First-principles data

At the HSE06 hybrid DFT level, AtH5Sr3 (Cmcm) shows a calculated band gap of 3.22 eV.
At the HSE06 hybrid DFT level, DyKO12P4 (C2/c) (remark: 4f levels left out) shows a calculated band gap of 7.47 eV.
According to HSE06 hybrid DFT, RbCdAuS2 (P2/c) has a calculated band gap of 2.96 eV. In the lab, RbCdAuS2 (orthorhombic) shows a band gap of 2.81 eV.
According to r2SCAN meta-GGA, ordered YMg0.75Cd0.25 (P4/mmm) has a calculated band gap of 0.00 eV.
At the r2SCAN meta-GGA level, ordered Ta0.5Nb1.5Ni (Fmm2) shows a calculated band gap of 0.00 eV.
At the r2SCAN meta-GGA level, AuCa3Cu (C2/m) shows a calculated band gap of 0.00 eV.
According to r2SCAN meta-GGA, Y3Mg3Ir2Ga (P-62m) has a calculated band gap of 0.00 eV.
According to r²SCAN+U+rVV10, Cl3FrTi (C2/m) has a calculated band gap of 1.85 eV.
According to HSE06 hybrid DFT, C7H12N12O4S (P-1) has a calculated band gap of 3.55 eV.
According to HSE06 hybrid DFT, Ca2CeP4Pa (P2/m) has a calculated band gap of 0.75 eV.
At the r²SCAN+rVV10 level, Br3NPrY (C2/m) (remark: 4f levels left out) shows a calculated band gap of 2.09 eV.
According to HSE06 hybrid DFT, K2Pb3Cl8 (C2/m) has a calculated band gap of 4.35 eV.
At the HSE06 hybrid DFT level, Ge3O8Sr2 (C2/m) shows a calculated band gap of 4.67 eV.
According to HSE06 hybrid DFT, Cu2RhS2Se (C2/m) has a calculated band gap of 0.00 eV.
According to HSE06 hybrid DFT, GeMgSe2 (P-3m1) has a calculated band gap of 1.35 eV.
At the HSE06 hybrid DFT level, BrClK6O2 (Cmmm) shows a calculated band gap of 2.32 eV.
According to r2SCAN meta-GGA, BLa2Pd6 (R-3m) has a calculated band gap of 0.00 eV.
According to HSE06 hybrid DFT, Ca2HfO6Rh (P2_1/c) has a calculated band gap of 1.36 eV.
According to HSE06 hybrid DFT, Br8CuTl2U (P2/m) has a calculated band gap of 1.28 eV.
According to HSE06 hybrid DFT, Ga2MoNiO6 (C2/c) has a calculated band gap of 2.07 eV.
At the HSE06 hybrid DFT level, OSeTa (P2_1/c) shows a calculated band gap of 0.62 eV.
According to HSE06 hybrid DFT, FeTe12V5 (P2_1/m) has a calculated band gap of 0.00 eV.
At the r2SCAN meta-GGA level, Au2IrLa3 (C2/m) shows a calculated band gap of 0.00 eV.
At the HSE06 hybrid DFT level, ordered Na0.8Li0.2Br (R-3m) shows a calculated band gap of 5.58 eV.